At the r2SCAN+rVV10 level, tricarbonyl(trimethylenemethane)ruthenium adsorbed on a full inhibitor layer of butanethiol (bound by BuSH + NH2* → C4H9S* + NH3; 3.4 per nm²) on Si(100)-(2×1) with one Si–NH2 and one Si–H per dimer and all Si–NH2 sites along the same edge of the row (lateral cell area: 1.18 nm²) shows a d_min(C_molecule–H_inhibitor) of 2.74 Å and a h(Ru) of the precursor above the uppermost heavy atom of the unperturbed layer of 2.7 Å.

According to r2SCAN+rVV10, bis(ethylcyclopentadienyl)ruthenium adsorbed on a full inhibitor layer of 1,2-ethanedithiol (bound by ethanedithiol → C2H5S2* + ½ H2; 6.1 per nm²) on clean Cu(111) (lateral cell area: 1.48 nm²) has a d_min(C_molecule–H_inhibitor) of 2.44 Å, a h(Ru) of the precursor above the uppermost heavy atom of the unperturbed layer of 3.6 Å and a Bader charge of the adsorbate of 0.00 e.

At the r2SCAN+rVV10 level, (cyclopentadienyl)tris(dimethylamido)hafnium adsorbed on a full inhibitor layer of benzotriazole (bound by benzotriazole → C6H5N3*; 1.9 per nm²) on clean Ru(0001) (lateral cell area: 1.57 nm²) shows a d_min(C_molecule–H_inhibitor) of 2.30 Å, a h(Hf) of the precursor above the uppermost heavy atom of the unperturbed layer of 2.2 Å and a Bader charge of the adsorbate of -0.02 e.

According to r2SCAN+rVV10, tricarbonyl(trimethylenemethane)ruthenium adsorbed on a full inhibitor layer of benzoic acid (bound by PhCOOH + OH* → C7H5O2* + H2O; 3.4 per nm²) on a-SiO2 slab with 4.1 surface OH per nm² (lateral cell area: 1.45 nm²) (remark: one patch of a glass that a learned potential made; the slab has a lower form) has a d_min(C_molecule–H_inhibitor) of 2.68 Å, a h(Ru) of the precursor above the uppermost heavy atom of the unperturbed layer of 1.7 Å and a Bader charge of the adsorbate of -0.01 e.

According to r2SCAN+rVV10, tetrakis(tert-butoxo)hafnium adsorbed on a full inhibitor layer of butanethiol (bound by BuSH → C4H9S* + ½ H2; 6.1 per nm²), less one molecule per cell, on bare W(110) (1.48 nm² cell) (remark: the reference layer relaxed to a lower form) has a d_min(C_molecule–H_inhibitor) of 2.71 Å, a h(Hf) of the precursor above the uppermost heavy atom of the unperturbed layer of 3.7 Å and a Bader charge of the adsorbate of 0.01 e.

According to r2SCAN+rVV10, tris(methylcyclopentadienyl)yttrium adsorbed on a full inhibitor layer of aniline (bound by aniline → C6H6N* + ½ H2; 4.5 per nm²) on clean TiN(100) (lateral cell area: 1.78 nm²) has a d_min(C_molecule–H_inhibitor) of 2.52 Å, a h(Y) of the precursor above the uppermost heavy atom of the unperturbed layer of 4.6 Å and a Bader charge of the adsorbate of -0.01 e.

At the r2SCAN+rVV10 level, tetrakis(dimethylamido)hafnium adsorbed on a full inhibitor layer of benzoic acid (bound by PhCOOH + OH* → C7H5O2* + H2O; 5.0 per nm²), less one molecule per cell, on a-HfO2 slab with 6.7 surface OH per nm² (lateral cell area: 1.19 nm²) (remark: one patch of a glass that a learned potential made) shows a d_min(C_molecule–H_inhibitor) of 2.60 Å, a h(Hf) of the precursor above the uppermost heavy atom of the unperturbed layer of 1.1 Å and a Bader charge of the adsorbate of 0.00 e.

According to r2SCAN+rVV10, tetrakis(dimethylamido)hafnium adsorbed on a full inhibitor layer of ethanol (bound by EtOH → C2H5O* + ½ H2; 7.8 per nm²) on bare cubic TaN(100), distorted (lateral cell area: 1.54 nm²) (remark: its electronic state is in doubt; the ideal slab's distortion is peculiar to this cell) has a d_min(C_molecule–H_inhibitor) of 2.77 Å, a h(Hf) of the precursor above the uppermost heavy atom of the unperturbed layer of 4.2 Å and a Bader charge of the adsorbate of 0.01 e.

According to r2SCAN+rVV10, bis(cyclopentadienyl)cobalt adsorbed on a full inhibitor layer of acetic acid (bound by AcOH → C2H3O2* + ½ H2; 6.8 per nm²) on bare Co(0001) (1.47 nm² cell) has a d_min(C_molecule–H_inhibitor) of 2.86 Å, a h(Co) of the precursor above the uppermost heavy atom of the unperturbed layer of 4.5 Å and a Bader charge of the adsorbate of 0.02 e.